Simulation summary

polar o-phase (Pca21) Hf0.5Zr0.5O2 (110) film with 8 layers of metal ions and vacuum on both sides, polar axis c, Hf and Zr in alternate planes, 2×1 cell, bare by r2SCAN+rVV10 (remark: not checked against measurements; the k-mesh can miss a band edge) -> average ionization potential of the two surfaces 5.84 eV, mean electron affinity of the two faces 1.82 eV, theoretical band gap (counting any surface states) 4.0 eV
polar o-phase (Pca21) HfO2 (001) film with 6 layers of metal ions and vacuum on both sides, polar axis c, with 3 H2O taken up on each face per 26 Å² cell, faces named by its polarization as cut by HSE06 on r2SCAN+rVV10 geometries (remark: not checked against measurements; the film left that phase as it relaxed, and what it became depends on the search; some molecules are loosely bound and turn easily; sensitive to the arrangement of H; the k-mesh can miss a band edge) -> ionization potential of the positively poled surface 7.12 eV, E_vac − E_VBM at the negative polar surface 8.41 eV, EA (positive polar face) 1.36 eV, depth of the conduction band minimum below the vacuum level of the negative polar face 2.66 eV, theoretical band gap (counting any surface states) 5.8 eV
free-standing (110) slab of tetragonal (P42/nmc) ZrO2 with 6 cation layers, indexed on a 3.6 × 3.6 × 5.2 Å cell, with 2 × (O added as a peroxide) on each face per 26 Å² cell by HSE06 on r2SCAN+rVV10 geometries (remark: not checked against measurements; the k-mesh can miss a band edge) -> average ionization potential of the two surfaces 7.94 eV, mean electron affinity of the two faces 3.41 eV, theoretical band gap (counting any surface states) 4.5 eV